| Formula | Symmetry | Theory | Result |
|---|---|---|---|
| NiMnO2H2Cl2 | P3m1, no. 156 | r2SCAN+U+rVV10 | basal-plane hole effective mass 5.0 mₑ |
| Rb3Y2US6 (rubidium yttrium uranium sulfide) | C2/m, no. 12 | r2SCAN+rVV10 | hole effective mass along the b axis 5.8 mₑ; hole effective mass along [100] 5.9 mₑ |
| Y2MnO8As | I-4m2, no. 119 | r2SCAN+U | basal-plane hole effective mass 14 mₑ; c-axis hole effective mass 20 mₑ |
| BiYO2F2 | P-4m2, no. 115 | r²SCAN | basal-plane hole effective mass 4.0 mₑ; c-axis hole effective mass 0.76 mₑ |
| RbAgYBr5 | C2/c | r2SCAN+rVV10 | effective mass of holes at 17° to the a-axis 1.4 mₑ; valence-band hole effective mass at an angle of 17° to the reciprocal axis c* 2.7 mₑ; hole effective mass along the b axis 2.9 mₑ |
| HgMnSe4C4N4 | I-4, no. 82 | r²SCAN | basal-plane hole effective mass 5.6 mₑ; c-axis hole effective mass 2.9 mₑ |
| BaLaBr5 (barium lanthanum bromide) | C2/c, no. 15 | r2SCAN+rVV10 | effective mass of holes at 10° to the a-axis 0.70 mₑ; valence-band hole effective mass at an angle of 10° to the reciprocal axis c* 1.4 mₑ; hole effective mass along the b axis 3.2 mₑ |
| C10H11F4N3O6 | C2, no. 5 | r2SCAN+rVV10 | hole effective mass along the b axis 4.2 mₑ |